RbVBr3 (P63/mmc) by r2SCAN meta-GGA (remark: not the ground state) => calculated band gap 1.7 eV
rubidium potassium gold arsenide RbK4AuAs2 (R-3m), on the lattice of RbK4AuSb2 by HISS => calculated band gap 1.0 eV
InGa5AlAs7 (R3m) by r2SCAN meta-GGA => calculated band gap 0.7 eV
C3 Ge2 Zr1 (Imm2), on the lattice of ZrSi2C3 by GW (G0W0@r2SCAN) => calculated band gap 1.1 eV
lithium lutetium telluride LiLuTe2 (P3m1) by HSE06 hybrid DFT => calculated band gap 2.1 eV
Bi6 O8 S1 (R-3) by optPBE-vdW => calculated band gap 1.9 eV
ScC2 (P6/mmm) by HSE06 hybrid DFT => calculated band gap 0.0 eV
PdNiTe4 (P2/m), +4.5% shear strain between [001] and [010] by rVV10 => calculated band gap 0.0 eV
copper antimonide CuSb2 (Pnnm) by r2SCAN meta-GGA => calculated band gap 0.0 eV
ordered InAs0.2Sb0.8 (R3m), on the lattice of Ga5AsSb4 by HSE06 hybrid DFT => calculated band gap 0.3 eV
Ir2In3 (P-3m1) by DFT-LDA => calculated band gap 0.0 eV
AlB2-type TaB2 (P6/mmm), -3% uniaxial strain along [11-20], other dimensions held by HSE06 hybrid DFT => calculated band gap 0.0 eV [measured: unstrained TaB2 (P6/mmm): band gap = 0 eV (metallic, no gap)]